When Sr on Nb's site in B-Nb2O5 in C2/c is calculated with HSE06, the nearest-neighbour Sr–O distance, charge state -1 is 2.33 Å, the off-centre displacement of the Sr atom at charge -1 is 0.42 Å, the nearest-neighbour Sr–O distance, charge state -3 is 2.26 Å and the off-centre displacement of the Sr atom at charge -3 is 0.15 Å.
We ran HSE06 on Sr incorporated on the Ti sublattice in tetragonal BaTiO3 in P4mm (remark: the perfect host is probably unstable at 0 K) and found that its nearest-neighbour Sr–O distance, charge state 0 is 2.27 Å, its off-centre displacement of the Sr atom at charge 0 is 0.24 Å, its nearest-neighbour Sr–O distance, charge state -2 is 2.26 Å and its off-centre displacement of the Sr atom at charge -2 is 0.08 Å.